- SnGe₂O₆ (No. 15): HSE06 with independent particles HSE06 Abbe number 42.8, ion-clamped IPA dielectric constant computed on HSE06 bands 3.00, α at 193 nm based on the HSE06 electronic structure 16.13 per μm
- molybdenum trifluoride (No. 167): HSE06 with independent particles HSE06 Abbe number 37.7, ion-clamped IPA dielectric constant computed on HSE06 bands 2.58, α at 193 nm based on the HSE06 electronic structure 6.37 per μm
- NaSr₃RuO₆ (No. 167): HSE06 with independent particles HSE06 Abbe number 8.7, ion-clamped IPA dielectric constant computed on HSE06 bands 4.24, α at 193 nm based on the HSE06 electronic structure 50.24 per μm
- Ba2MgGe2O7 (P-421m): HSE06 with independent particles HSE06 Abbe number 51.6, ion-clamped IPA dielectric constant computed on HSE06 bands 2.85
- CaMn₂F₁₀ (No. 5): HSE06 with independent particles HSE06 Abbe number 29.6, ion-clamped IPA dielectric constant computed on HSE06 bands 2.37, α at 193 nm based on the HSE06 electronic structure 27.95 per μm